{"formula": "BiGaO3", "sg": "R3c", "xc": "HSE06+D3", "magnetization M [μ_B/atom]": 0.00}
{"formula": "monoclinic sodium cobalt silicate", "xc": "r²SCAN", "remark": "the magnetic order is undecided", "magnetization M [μ_B/atom]": 0.00}
{"formula": "Cs2Co2O5", "sg": "C2/m", "xc": "r2SCAN+U", "formation enthalpy [eV per atom]": -1.13}
{"formula": "BaBr3Li", "sg": "Pnma", "xc": "HSEsol", "magnetization M [μ_B/atom]": 0.00}
{"formula": "Cs2Eu2OTe2", "sg": "I4/mmm", "xc": "r2SCAN+U, with Eu²⁺ and U = 5 eV", "position of the lowest unoccupied 4f level (r2SCAN+U) [eV]": 10.9, "r2SCAN+U energy of the highest occupied 4f state [eV]": 0.6}
{"formula": "HfZrO4", "sg": "I41/a", "xc": "PBE", "V/N [Å³ per atom]": 11.5}
{"formula": "CuHfKS3", "sg": "Cmcm", "case": "gap: HSE06, wavelength: 589, thickness: 500", "xc": "r2SCAN with independent particles and HSE06's gap, where absorption reaches 1 per μm", "remark": "by direct transitions alone, 0.07 eV above the indirect gap", "absorption onset (α = 1 μm⁻¹) [eV]": 1.71}
{"formula": "Cs2F12Mn3Na", "sg": "R-3", "xc": "PBE", "formation enthalpy [eV per atom]": -2.65}
{"formula": "Ag2O7V2", "sg": "C2/m", "xc": "r²SCAN", "density [g/cm^3]": 4.41, "E_hull (compound itself excluded from the hull) [meV/atom]": 59, "cohesive energy E_c [eV per atom]": 4.81}
{"formula": "CaMo2Na4S6", "sg": "C2", "xc": "r²SCAN", "magnetization M [μ_B/atom]": 0.00}
{"formula": "Zn3InGaO6", "sg": "R3m", "xc": "r²SCAN", "modulus of elasticity in shear [GPa]": 54, "elastic modulus (E) [GPa]": 147}
{"formula": "lithium metaborate (LiBO2)", "sg": "Aem2", "xc": "r²SCAN", "density [g/cm^3]": 2.18, "E_hull (compound itself excluded from the hull) [meV/atom]": 71, "cohesive energy E_c [eV per atom]": 5.85, "lab value": "LiBO2 (P21/c): density 2.18 g/cm³"}
{"formula": "Bi4Cd3Mg3", "sg": "P-4m2", "xc": "r²SCAN", "density [g/cm^3]": 6.44, "E_hull (compound itself excluded from the hull) [meV/atom]": 26, "cohesive energy E_c [eV per atom]": 1.88, "DOS(E_F) [per eV per atom]": 0.01}
{"formula": "CoN", "sg": "F-43m", "xc": "r²SCAN", "density [g/cm^3]": 6.31, "cohesive energy E_c [eV per atom]": 4.65, "DOS(E_F) [per eV per atom]": 0.471}
{"formula": "CrCs3F5", "sg": "P4/mbm", "xc": "r2SCAN+U", "remark": "the magnetic order is undecided", "largest site-resolved magnetic moment [μB]": 3.09, "saturation magnetization [T]": 0.24, "energy of the lowest non-ferromagnetic order relative to the ferromagnetic state [meV per magnetic atom]": 0.0}
{"formula": "Na2S2Zn", "sg": "Ibam", "xc": "r2SCANh", "magnetization M [μ_B/atom]": 0.00}